DFT-r2SCAN run on PdAu3S4 (space group Cmmm) finished: calculated band gap = 0.0 eV
r²SCAN+rVV10 run on KZr₄N₅ (space group R3̄m) finished: bulk modulus = 175 GPa
DFT-r2SCAN run on Cs2CuAlCl5F (space group P-1) finished: hole self-trapping energy = 1.29 eV, depth of the self-trapped hole's level = 2.40 eV
r²SCAN+U run on CuMn₂AlO₆ (space group P1) finished: bulk modulus = 194 GPa
r²SCAN+rVV10 run on BiSbO2F2 (space group Pnma) finished: volume = 14 Å³/atom
DFT-r2SCAN run on BaZr₂Si₈N₁₄ (space group P3m1) finished: calculated least direct gap = 2.65 eV
NEVPT2 run on HgAl₂S₄ (space group Fd3̄m) finished: energy of Co²⁺'s ⁴T1(F) band = 0.79 eV, energy of Co²⁺'s ⁴T1(P) band = 2.36 eV
DFT-r2SCAN run on KNaBa₇Al₁₂O₂₄Te (space group R3m) finished: density = 3.51 g/cm³, energy above competing phases = 14 meV/atom, cohesive energy = 5.94 eV/atom